DFT results

r²SCAN+rVV10 run on C32H18F20O6U (space group P-1, triclinic) finished: distance to the convex hull = 383 meV atom⁻¹, E_coh = 5.04 eV per atom, D_calc = 2.27 g/cc, ΔE_f with SOC = -0.760 eV per atom
r2SCAN run on Na2Mg2O3 (space group P21/c, monoclinic) finished: average partial charge on sodium by Bader partitioning = 0.85 e, average partial charge on magnesium by Bader partitioning = 1.72 e, average partial charge on oxygen by Bader partitioning = -1.71 e
r2SCAN run on Cu2AlSe2S (space group Cc, monoclinic) finished: modulus of elasticity in shear = 24.6 GPa, Young's modulus = 66.8 GPa, Poisson's ratio ν = 0.36, D_calc = 4.74 g/cc, bulk modulus B = 77.1 GPa, A_U = 1.2
r2SCAN run on palladium monosilicide (space group P4/nmm, tetragonal) finished: elastic modulus c11 = 184 GPa, elastic modulus c12 = 155 GPa, elastic modulus c13 = 123 GPa, elastic modulus c33 = 339 GPa, elastic modulus c44 = 87.1 GPa, elastic modulus c66 = 110 GPa